DFT results

When a (100)-oriented surface of tetragonal ordered Hf0.5Ti0.5N [P4/nmm, tetragonal] (4.7 Å film) is calculated with GGA-PBE, the surface energy per unit area is 2.70 J/m^2. When Ga6AlInN8 [Cm] is calculated with GGA-PBEsol, the average electron effective mass is 0.17 m₀. When tetragonal Mn2CoAu [P4/mmm, tetragonal] is calculated with SevenNet-0 (machine-learned potential) (remark: not the ground state; doubtful: it relaxed to a cell whose proportions differ from the given one's by over 8%), the formation enthalpy is 0.06 eV per atom. When orthorhombic FeCoPdNi [Pmmm, orthorhombic] is calculated with optB86b-vdW, the density of states N(E) averaged over approximately EF ± 0.4 eV is 0.843 states/eV per atom, the near-EF spin polarization is -54.52 % and the maximum site-projected spin moment is 2.850 μB. When hexagonal BaScGeH [P-6m2, hexagonal] is calculated with r²SCAN, the lattice parameter a is 4.717 angstrom and the c-axis lattice parameter is 4.763 angstrom. When Ni substituting for Co in MnCoTe [F-43m] (1 in 8) is calculated with GGA-PBEsol, the substitution energy E_sub is -0.06 eV. When hexagonal PtPdSi [P-62m, hexagonal] is calculated with GGA-PBEsol, the single-crystal elastic constant C33 is 239.7 GPa and the single-crystal elastic constant C44 is 103.1 GPa. When a (001)-oriented film of HfTa2Si6 (about 13 Å thick ({0001} on the underlying hexagonal axes), with V for the outermost Si) is calculated with GGA-PBE (remark: doubtful), the density of states N(E) averaged over approximately EF ± 0.2 eV is 0.873 states/eV per atom.